Calculated properties

We ran PBEsol on CuCoNiO4 (Imma) and found that its calculated gap between filled and empty levels is 0.000 eV.
We ran HSE12s on a (001)-oriented AlAuCaMg surface (C2/m) (7.6 Å thick) and found that its density of states within about 0.2 eV of the Fermi level is 0.387 states/eV per atom.
When Hf replacing Ta (Hf_Ta) (site 2 of 2) in 6R-tantalum diselenide (25% Hf substitution) is calculated with optB88-vdW, the density of states within about 0.4 eV of the Fermi level is 0.514 states/eV per atom.
We ran HSE06 on a neutral Ge vacancy (V_Ge) (next to 8 Ge, 2 Nb, 1 Si and 3 Ti) in Ge5NbSi3Ti3 (P2) (36-atom supercell, elemental reference states) (remark: doubtful: it includes the strain energy of another functional's geometry) and found that its defect formation energy is 1.88 eV.
We ran HSE12 on the (100) surface of Ag4Al5 (P-1) (8.1 Å film) and found that its calculated band gap is 0.00 eV.
We ran MS0 on a (11-20)-oriented AgAs2AuCa2 surface (P-6m2) (6.6 Å thick) and found that its electron affinity is 4.23 eV.
When a 2D sheet of Hf2S10Sn2Zr (Cm) (2-layer) is calculated with GAM, the electron affinity is 5.61 eV.
We ran HSE06 on Tl replacing In (Tl_In) in AlGaInSb3 (P2) (1 out of 4) and found that its calculated widest gap near the Fermi level is 0.749 eV and its calculated gap between filled and empty levels is 0.749 eV.
We ran BEEF-vdW on Ta replacing Nb (Ta_Nb) in beta-W-type InNb3 (1 out of 24) (remark: doubtful: the cells may differ in a second way, such as a distortion that only some of them made, so their differences needn't come from the stated change) and found that its density of states within about 0.4 eV of the Fermi level is 1.269 states/eV per atom.
We ran HSE06 on a (101)-oriented Br4Cu2Zn surface (I-42m) (5.0 Å thick) and found that its calculated band gap is 3.63 eV.
When a slab cut parallel to the (100) plane of N5Ta4 (thickness ≈ 14 Å, O substituted for the outermost N) is calculated with HSE06, the calculated band gap is 0.00 eV.
When AlAuScZn (F-43m) is calculated with HSE06, the calculated band gap is 0.00 eV.
When AuBi (Fddd) is calculated with PBEsol, the energy of formation is -0.03 eV/atom.
We ran HSE06 on a (10-10)-oriented In3NiPd surface (P-3m1) (11.5 Å thick) and found that its work function is 4.39 eV.
When Ir5Nb4Zn (P4/mmm) is calculated with r2SCAN+SOC, the calculated band gap is 0.00 eV.
When Cs3Rb2AuBi2 (R-3m) is calculated with r2SCAN, the elastic constant C44 is 3.40 GPa, the Poisson's ratio (Hill average) is 0.307, the longitudinal speed of sound in a polycrystal is 2.029 km/s, the transverse speed of sound in a polycrystal is 1.070 km/s and the elastic Debye temperature is 99.80 K.
When a (100)-oriented In2NiSc2Sn4 surface (Cmmm) (4.2 Å thick) is calculated with r2SCAN, the mean distance to the nearest neighbour is 2.799 Å, the distance between the film's outermost nuclei is 2.382 Å and the shortest distance between two atoms is 2.619 Å.
When a (110)-oriented CuMo surface (P4/mmm) (9.0 Å thick) is calculated with PBEsol, the density of states within about 0.2 eV of the Fermi level is 1.174 states/eV per atom.
We ran PBEsol on a (001)-oriented Al5MoRu6 surface (Immm) (19.0 Å thick) and found that its work function is 4.72 eV.
We ran HSE06 on La2AlSi (Pmc21) and found that its density of states within about 0.2 eV of the Fermi level is 0.790 states/eV per atom.
When a (11-20)-oriented IO6PbSc surface (P312) (10.7 Å thick) is calculated with HSE06, the calculated band gap is 3.50 eV.
When V2CrRh5 (Amm2) is calculated with r2SCAN (remark: not the ground state), the mean distance from V to its 12 nearest neighbours is 2.668 Å.
When KLi3O12Ta4 (Im-3) is calculated with B3PW91, the calculated widest gap near the Fermi level is 4.764 eV and the calculated gap between filled and empty levels is 4.764 eV.
We ran PBEsol on a neutral Zn vacancy (V_Zn) in MoZn4Zr (F-43m) (simulation box of 24 atoms) and found that its density of states within about 0.4 eV of the Fermi level is 0.704 states/eV per atom.
We ran r2SCAN on Ga4NP2Sb (Pmm2) and found that its density of states within about 0.4 eV of the Fermi level is 0.114 states/eV per atom.
We ran PBEsol on the (11-20) surface of FeIr2Pd (R3m) (6.7 Å film) and found that its work function is 4.78 eV.
We ran r2SCAN on a neutral Cl vacancy (V_Cl) (2-fold site) in CdCl2OPb (P21/c) (simulation box of 40 atoms) and found that its net spin moment of the cell is 1 μB and its largest spin moment on one atom is 0.092 μB.
We ran r2SCAN on W replacing Bi (W_Bi) in BiPtSe (P213) (1 out of 8) and found that its substitution energy is 2.65 eV.
When a neutral In antisite on the Cu site (In_Cu) in Cu2InO4 (I41/a) (28-atom supercell, elemental reference states) is calculated with r2SCAN, the defect formation energy is -1.09 eV.
When Ni replacing Fe (Ni_Fe) (12-fold site) in Al8Fe5 (I-43m) (1 out of 10) is calculated with r2SCAN, the density of states within about 0.4 eV of the Fermi level is 0.389 states/eV per atom, the spin polarisation near the Fermi level is -36.59 %, the net spin moment of the cell is 14.76 μB and the largest spin moment on one atom is 2.261 μB.
When Cu3Mg2Zn (P63/mmc) is calculated with GAM, the density of states within about 0.4 eV of the Fermi level is 0.334 states/eV per atom.
We ran HSE06 on P2Pd7Sc (I4/mmm) and found that its density of states within about 0.4 eV of the Fermi level is 0.290 states/eV per atom.